Computed values

Crystal; Space group; Case; Theory; Energy of substitution [eV]
PbSiC₂; P4̄m2, no. 115; Al_{Si}, substitution level 1/8; MACE-MPA-0 (machine-learned potential); 0.83
SnSrO₃; Imma, no. 74; Cl_{O} (3-fold site), substitution level 1/24; PBE; 2.89